First-principles data

reaction MoO(acac)2(OH)* → MoO2(acac)2* + H* on Mo(110), acac: acetylacetonate | optB88-vdW//rev-vdW-DF2 (remark: this method puts whole depositions too far uphill) | reaction energy E$_{rxn}$, non-interacting separate adsorbates: -0.44 eV
O transfer from adsorbed cyclo[CH(O)CH$_{2}$CH$_{2}$CHCHCH$_{2}$CH$_{2}$CH] to the Ru(0001) surface to form adsorbed cod, cod: 1,5-cyclooctadiene | rev-vdW-DF2 (remark: not checked against measurements) | reaction energy E$_{rxn}$, non-interacting separate adsorbates: -1.00 eV